| formula | space group | case | measured | functional | remark | result |
|---|---|---|---|---|---|---|
| rhombohedral CuTa (10-10) surface | R-3m | t_film = 4.0 Å | - | DFT (PBE) | - | work function 4.2 eV |
| MgO (110) surface | - | t_film = 10.4 Å | MgO (Fm-3m): ionisation energy = 6.7 eV (MIES) | DFT (PBEsol) | - | IP 4.7 eV |
| monoclinic ordered CoGe0.5Si0.5 (100) surface | C2/m | t_film = 11.6 Å | - | DFT (PBEsol) | - | electronic density of states near the Fermi level (within about 0.2 eV) 0.680 states/eV per atom |
| orthorhombic ZnSiN2 | Pna21 | (100) surface, 13.1 Å film | - | DFT (PBEsol) | - | electron affinity 3.5 eV |
| orthorhombic FeO4Sb | Cmmm | - | - | r2SCAN meta-GGA | - | theoretical largest energy gap near the Fermi level 1.547 eV; theoretical energy gap between occupied and unoccupied states 1.547 eV |
| CeTe | - | (001) film, about 12 Å thick, with sulfur in place of the outermost tellurium | - | DFT (PBEsol) | - | electronic density of states near the Fermi level (within about 0.2 eV) 3.865 states/eV per atom; spin polarization near the Fermi level 80.25 %; maximum atom-resolved spin moment 1.166 Bohr magnetons |
| CdSb-type SbZn (001) surface | - | t_film = 12.1 Å | - | r2SCAN meta-GGA | - | average nearest-neighbor distance ⟨d_NN⟩ 2.599 Å; geometric slab thickness excluding atomic radii 10.19 Å; shortest interatomic distance d_min 2.538 Å |
| trigonal ordered MoS1.5Se0.5 | P3m1 | neutral sulfur on the molybdenum site (next to 6 S), 24-site supercell | - | PBE+D3(BJ) | doubtful: the moment doesn't fit the electron count, so bands are partly filled on this k-mesh | total spin magnetic moment of the cell 0.856 Bohr magnetons; maximum atom-resolved spin moment 0.146 Bohr magnetons |
| H5As3O10 | P-1 | sheet, 2 layers | - | r2SCAN+D4 | - | theoretical energy band gap 3.8 eV |
| AlBN2 | - | (11-20) film, thickness ≈ 9 Å, indexed as {110} in the underlying cubic cell | - | DFT (PBEsol) | - | IP 5.1 eV |
| tetragonal CHf3N2 | I4/mmm | - | - | DFT (PBE) | without LO-TO splitting | ω_max(Γ) 563 cm⁻¹ |
| orthorhombic Ag2AuIn | F222 | - | - | DFT (PBEsol) | - | theoretical density 12.34 g/cm³; average nearest-neighbor distance ⟨d_NN⟩ 2.914 Å; average bond length from Au to its 12 closest atoms 2.928 Å; average bond length from Ag to its 12 closest atoms 2.928 Å |